First-principles data

RbNdS2 (11-20) surface in R-3m, No. 166, d_slab = 4.1 Å by HSEsol -> magnetic moment 0.8 Bohr magnetons per atom
TaCo3 (100) surface in I4/mmm, No. 139, d_slab = 7.2 Å by r2SCAN -> magnetic moment 1.0 Bohr magnetons per atom
CaCo4In6 (001) surface in I-42m, No. 121, d_slab = 14.3 Å by r2SCAN -> magnetic moment 0.6 Bohr magnetons per atom
YVO3 in Pnma, No. 62 by HSE06 -> magnetic moment 0.4 Bohr magnetons per atom
IrCoCuAl (110) surface in F-43m, No. 216, d_slab = 6.2 Å by optPBE-vdW -> magnetic moment 0.4 Bohr magnetons per atom
Sr2CuP2O8 in C2/m by PBEsol+SOC (remark: not the ground state) -> magnetic moment 0.1 Bohr magnetons per atom
ordered MnAl2.5Ga0.5 in Cmmm, No. 65 by PBEsol -> magnetic moment 0.4 Bohr magnetons per atom
Ni4Zn in I4/m, No. 87 by vdW-DF2 -> magnetic moment 0.3 Bohr magnetons per atom
TiTaO4 (001) surface in P2/c, No. 13, d_slab = 7.5 Å by v2-sregTM -> magnetic moment 0.2 Bohr magnetons per atom
Na2Li2NpO5 in Cm, (010) surface, 4.5 Å film by PBEsol+U -> magnetic moment 0.1 Bohr magnetons per atom
CrAl2, slab cut parallel to the (001) plane, roughly 12 angstroms thick by HSEsol -> magnetic moment 1.1 Bohr magnetons per atom
gadolinium disilicate (010) surface in P21/c, No. 14, d_slab = 16.5 Å by HISS -> magnetic moment 1.3 Bohr magnetons per atom